## amorphous In-Ga oxide (In:Ga = 1:2), Ga atom (bonded to 4 O at 1.83 to 1.88 Å) (the lower in coupling of 2 such), defect-free, quenched sample 5
r2SCAN results
remark: such values missed their lab check; a learned potential made the glass
gallium-71 quadrupolar coupling C_Q: -16.2 MHz
EFG tensor asymmetry: 0.78

## monoclinic HfO2, Nb_Hf-F_O pair, charge -1, spin 1/2, on the O site with 3 Hf at a mean 2.08 Å, about C1 symmetry, nucleus: Hf with 7 O at 2.05 to 2.26 Å, 5.69 Å from the atom with the most spin
DD-PBE0 on HSE06 geometries results
remark: this charge is never the stable one
Voronoi spin population of the atom: -0.005 electrons